First-principles data

| Compound | Space group | System | Theory | Remark | Result |
|---|---|---|---|---|---|
| a-SiO2 slab with 4.1 surface OH per nm² | - | reaction C2H5O* + H2O → EtOH + OH* at a full inhibitor layer of ethanol (bound by EtOH + OH* → C2H5O* + H2O; 3.4 per nm²), 1.45 nm² surface unit cell, gas-phase pressure of 10 Pa | transition-state theory on ωB97M-V//r2SCAN+rVV10 | r2SCAN+rVV10 missed its lab check on layers' densities and losses; a lower path may exist; one patch of a glass that a learned potential made; the slab has a lower form | log10 of the net turnover frequency in s⁻¹ at 150 °C, neglecting competing reactions -11.9; log10 of the net turnover frequency in s⁻¹ at 250 °C, neglecting competing reactions -9.4; log10 of the net turnover frequency in s⁻¹ at 350 °C, neglecting competing reactions -7.8; log10 of the net turnover frequency in s⁻¹ at 450 °C, neglecting competing reactions -6.6 |
| gaseous SiClBrI2⁻ | - | doublet, anion of: bromochlorodiiodosilane | ωB97X-D3(BJ) | - | Hirshfeld spin density on Br 0.05; Hirshfeld ρ_s per I atom 0.28 |
| single nitrogen vacancy near the interface of fully strained Al0.25Ga0.75N on (0001)-oriented GaN | - | 3.5 Å inside Al0.25Ga0.75N, measured from interface 1 with the Ga-polar (0001) face of GaN, bonded to 1 Al and 3 Ga | TASK | one site in one model; the same calculation in HSE06 missed its lab check | U_eff = E(q+1) + E(q−1) − 2E(q) at q = +2 -0.33 eV; U_eff = E(q+1) + E(q−1) − 2E(q) at q = +1 2.86 eV; U_eff = E(q+1) + E(q−1) − 2E(q) at q = 0 0.16 eV |
| gaseous Al(Me-amd)Cl2 | - | Me-amd: N,N'-dimethylacetamidinate | PBE0-D3(BJ) | - | molecular dipole 6.61 D; energy of the highest occupied molecular orbital (HOMO) -6.85 eV; theoretical E_LUMO − E_HOMO 6.26 eV; ZPE 355.8 kJ/mol; S⦵ at 298 K 465 J/(mol K) |
| adsorbate-free Cu(111) surface | - | ordered monolayer of the alkyne C10H18 (R-C≡CH → RCC* + ½ H2, R = octyl), 3.64 × 10¹⁴ molecules/cm², 1 per cell | r2SCAN+rVV10 on rev-vdW-DF2 geometries | not checked against measurements | per-molecule reaction energy ΔE_r (from the uncoated surface and gaseous reactant, ΔE_r < 0 favorable) -1.60 eV; WF of the uncoated surface 4.95 eV |
| gas-phase reaction SiMe4 + HF → SiMe3F + CH4 | - | - | ωB97M-V//PBE0-D3(BJ) | - | ΔH_298K for the reaction -152.7 kJ/mol; Gibbs free energy of reaction at 298 K and 1 bar -155 kJ/mol; Gibbs free energy of reaction at 500 K and 1 bar -156 kJ/mol; Gibbs free energy of reaction at 700 K and 1 bar -156 kJ/mol |
| non-crystalline In–Ga–Zn oxide with [In]:[Ga]:[Zn] = 1:3:6 | - | Zn atom (bonded to 3 O; 3.53 Å from the defect) at interstitial H (charge -1; as H on metal; nearest metals Zn at 1.7 Å, Zn at 1.7 Å, Zn at 2.9 Å, Ga at 3.0 Å and Zn at 3.3 Å) | LAK on r2SCAN geometries | such values missed their lab check; a learned potential made the glass; usually not the lowest form at this charge; includes a lasting rearrangement of the glass | C_Q (e²qQ/h) of ⁶⁷Zn 57.8 MHz |
| bare Rh(111) | - | C atom (in CH3; bonded to 3 H, and to 3 Rh of the surface) of the adsorbed product of the step InMe3 → InMe2* + Me*, coverage 1.01 per nm² | PBEsol ΔSCF on r2SCAN+rVV10 geometries | not checked against measurements; the product may have lower forms | C 1s binding energy shift with respect to C bound to 3 H and one In in gaseous trimethylindium after addition of the adsorbate-free substrate's work function -0.08 eV |
| sinoite (Si2N2O) | - | vacancy on the silicon sublattice (V_Si), charge +1, spin 1/2, about C1 symmetry, nucleus: Si with 1 O at 1.62 Å and 3 N at 1.71 to 1.74 Å, 3.49 Å from the atom with the most spin | DD-PBE0 on HSE06 geometries | the state is in doubt | local spin population from Voronoi analysis 0.001 electrons |
| Zr4Al3 | P6/mmm, no. 191 | vacancy on the aluminum sublattice (V_Al) | r2SCAN | - | relaxation volume V_rel calculated with a supercell of 189 lattice sites -3.2 Å3; d_min(vacancy–Al) 2.66 Å |
| O-vacancy defect in an a-In-Ga-O film composition of In:Ga = 3:1 (atomic) | - | E_F = E_CBM, μ = ½E(O2) | HSE06 | a learned potential made the glass; not checked against measurements; some of its traps are shallow in r2SCAN, and may ionise in a larger cell | standard deviation of the defect formation energy across sites (q = 0) 0.41 eV |
| (2×2)-O_fcc/Ir(111) at θ_O = 0.25 | - | C atom (bonded to H and 2 C, and to Ir of the surface; C-C 1.42 to 1.51 Å, C-surface Ir 2.17 Å; one of 3 alike) of intact adsorbed benzene, coverage = 0.98/nm2 | r2SCAN+rVV10 | a bond of the surface opens | length of the C–H bond 1.09 Å; perpendicular height above the outermost heavy atom of the adsorbate-free substrate 1.0 Å |
| 8-cation-layer α-Al2O3(01-12) slab (corundum, R-3c) in vacuum | - | orientation referred to a 4.8 Å × 4.8 Å × 13.0 Å cell, in-plane strain ε_xx = ε_yy = +2%, uncovered faces | one-shot HSE06 on r2SCAN+rVV10 orbitals and geometries | not checked against measurements; the k-mesh can miss a band edge | ionization energy averaged over both surfaces 7.51 eV; mean of the top- and bottom-surface EAs 1.75 eV; theoretical band-gap energy (counting any surface states) 5.8 eV |
| wurtzite AlN co-doped with Mg (16.7% of cation sites) and Si (16.7% of cation sites) | - | (0001) layer biaxially strained by 0%, one Al32Mg8Si8N48 quasirandom cell, no configurational averaging | LDA | not checked against measurements | a lattice parameter 3.100 Å; lattice constant c 4.954 Å |
| 4-formula-unit SrTiO3 perovskite supercell with 1 Ba substituted for Sr | - | Pm phase under (110) epitaxial strain of 0%, referred to pseudocubic axes a ≤ b | r2SCAN+rVV10 | not checked against measurements; for one orientation of the dopants; omits the quantum motion that keeps real SrTiO3 non-polar; includes local shifts around the defects | mean Ti polar displacement along the a axis 0.059 Å; average b-axis polar displacement of titanium atoms 0.059 Å; mean Ti polar displacement along the c axis 0.055 Å |
| fluorine–chlorine neutral-atom pair in isolation | - | lowest state found, head-on (180° c.m. scattering), c.m. energies | scalar-relativistic MP2 | not checked against measurements | r_min at 1000 eV 0.3509 Å; r_min at 3000 eV 0.2154 Å |
| Sn 4-mer on clean Si(100) reconstructed p(2×2) with buckled dimers | - | most stable configuration found, no reaction with the surface | PBEsol | the same calculation in r2SCAN+rVV10 missed its lab check; may include a change of the surface itself; the flat form isn't level | energy gain per atom on clustering of isolated adatoms (positive if clustering is favourable) 0.27 eV; energy required to detach a single atom from the cluster onto the bare surface as an isolated adatom 0.09 eV |
| 4H-SiC | P6_3mc, no. 186 | substitutional oxygen on the carbon site (O_C), 4H, C(h) site, q = 0, O off-center, defect density 1e20 cm⁻³ | r2SCAN + T-matrix and Boltzmann transport | this method missed its lab check; rough, as a distortion around the defect is nearly unstable | mean rate of pure mass-difference scattering of phonons by defects at 2 THz 0.0014 ns⁻¹; mean rate of pure mass-difference scattering of phonons by defects at 3 THz 0.0073 ns⁻¹; mean rate of pure mass-difference scattering of phonons by defects at 4 THz 0.024 ns⁻¹; mean rate of pure mass-difference scattering of phonons by defects at 6 THz 0.13 ns⁻¹; mean rate of pure mass-difference scattering of phonons by defects at 8 THz 0.69 ns⁻¹; mean rate of pure mass-difference scattering of phonons by defects at 12 THz 0.82 ns⁻¹ |
| interstitial O2 molecule in amorphous In-Ga-Zn oxide (In:Ga:Zn = 2:3:1) | - | at a void-edge site hosting molecular O2 (S = 1) at q = 0, neither O coordinated to a metal, E_F = E_C, O2 gas reference | HSE06 | a learned potential made the glass; not checked against measurements, and a related check on crystals missed; without dispersion; one site in one model | E_f (q = 0) 1.16 eV; E_f (q = -1) 0.86 eV; E_f (q = -2) -0.38 eV |
| gaseous FeOF⁺ | - | quintet, cation of: fluorooxoiron | ωB97M-V//ωB97X-D3(BJ) | a ground state's spin is unsure | electronic energy of the S = 3 state relative to the S = 2 state 0.16 eV |
| unsupported (011) nanosheet comprising 8 cationic layers of m-Hf0.5Zr0.5O2 (P21/c) | - | ordered in alternate Hf and Zr planes, both in-plane lattice constants strained by +3%, zero adsorbate coverage | PBEsol on r2SCAN+rVV10 geometries | not checked against measurements | surface energy σ (mean of both faces, relative to the equally strained crystal) 1.4 J m⁻²; energy relative to the unstrained bulk monoclinic (P21/c) phase 503.7 meV per cation; parent-crystal energy at the film's strain, referenced to the bulk monoclinic P21/c phase at zero strain 58.2 meV per cation; magnitude of the vacuum-level step across the film 0.07 eV |
| gas-phase ion-pair formation e⁻ + Ir(C5Me5)(cod) → Ir(cod)⁺ + C5Me5⁻ + e⁻ | - | cod: 1,5-cyclooctadiene | ωB97M-V//ωB97X-D3(BJ) | not checked against measurements | 0 K thermochemical threshold energy 9.77 eV |
| hafnium-doped wurtzite AlN (6.25% of the cation sites) with 2.08% compensating cation vacancies | - | fully relaxed, single Al44Hf3N48 SQS, single domain | PBEsol | not checked against measurements | elastic stiffness C11 343 GPa; elastic stiffness C12 135 GPa; elastic stiffness C13 109 GPa; elastic stiffness C33 298 GPa; elastic stiffness C44 101 GPa |
| gallium zinc oxide (amorphous, 1 Ga per 5 Zn) | - | Zn atom (with a share of the trapped electrons; neighbours O at 1.97, 1.97 and 2.01 Å; nearest metal Zn at 2.51 Å; 5.08 Å from the defect) at an O vacancy holding one H (charge -1; as H on metal; the missing O was bonded to 4 Zn; nearest metals Zn at 1.8 Å, Zn at 1.8 Å, Zn at 2.2 Å, Zn at 2.7 Å and Zn at 3.3 Å) | HSE06 on r2SCAN geometries | such values missed their lab check; a learned potential made the glass; metals trap two of the electrons, and in HSE06 such forms are almost never as stable as charge +1; the sign means little, as η is near 1 | C_Q (e²qQ/h) of ⁶⁷Zn 10.1 MHz; electric field gradient asymmetry parameter 0.90 |
| gaseous Al(NH3)Cl3 | - | from the crystal with space group Pbca, 8 formula units per primitive cell | rev-vdW-DF2 | - | permanent electric dipole moment (μ) 6.17 D; lowest ω_harm 59 cm⁻¹; mean Al-Cl bond length 2.121 Å; mean Al-N bond length 2.005 Å |
| CH2C(O)CHC(CH2)O* on ScSi(010) (Sc/Si termination, cell with c < a < b) | - | - | optB88-vdW//rev-vdW-DF2 | the same calculation in rev-vdW-DF2 missed its lab check | formation energy E_f with respect to gaseous CH4, H2O and H2 2.00 eV |
| C54 TiSi2 | Fddd, no. 70 | substitutional cadmium on the titanium site (Cd_Ti) | PBEsol | not checked against measurements | ΔE_f at a hydrostatic volume change ΔV/V_0 = -1.5% 110 meV; ΔE_f at a hydrostatic volume change ΔV/V_0 = +1.5% -111 meV; strain-induced change in formation energy, (001) biaxial strain of -2% 132 meV; strain-induced change in formation energy, (001) biaxial strain of +2% -228 meV; strain-induced shift in formation energy, uniaxial stress along [100], ε = -1% 10 meV; strain-induced shift in formation energy, uniaxial stress along [100], ε = +1% -19 meV |
| Ba2Cd3Bi4 | Cmce, no. 64 | r2SCAN cell and atomic positions, with b > c > a | HSE06 | without dispersion, so weakly bound layers or chains may lie too far apart | mean Fermi velocity v_F 7.05 ×10⁵ m/s |
| gas-phase dissociative ionization e⁻ + TiEtCl → TiEt + Cl⁺ + 2 e⁻ | - | - | B2GP-PLYP-D3(BJ)//ωB97X-D3(BJ) | not checked against measurements | 0 K thermochemical threshold energy 17.95 eV |
| the gas-phase reaction WF6 + cyclo[OSiH2OSiH2OSiH2] → W(OSiH2OSiH2OSiH2F)F5 | - | second reactant: a molecular model of a siloxane ring of three Si; surface modeled: silica | transition-state theory with Eckart tunneling on ωB97M-V//ωB97X-D3(BJ) | not checked against measurements; part of the path wasn't followed, so the barrier may be higher | decadic logarithm of the reaction rate constant in cm³ per molecule per second at 100 °C in the high-pressure limit -24.8; decadic logarithm of the reaction rate constant in cm³ per molecule per second at 200 °C in the high-pressure limit -22.6; decadic logarithm of the reaction rate constant in cm³ per molecule per second at 300 °C in the high-pressure limit -21.2; decadic logarithm of the reaction rate constant in cm³ per molecule per second at 400 °C in the high-pressure limit -20.1 |
| Ru | P6_3/mmc, no. 194 | suspended 1.51 nm diameter [2-1-10]-oriented nanowire, 36 atoms per unit cell | RPBE on rescaled r2SCAN geometries | functionals differ widely on its moments; its moments gain little, and may vanish with more k-points | N(E_F) 1.33 states/(eV atom) |
| gaseous CoF2(NH2) | - | name: amidodifluorocobalt | binary-encounter-Bethe (BEB) theory on Hartree-Fock orbitals with an ωB97M-V threshold | not checked against measurements; Hartree-Fock's electronic state may differ from DFT's | peak electron-impact total ionization cross section (TICS) 6.80 Å²; incident electron energy at maximum ionization cross section 109 eV |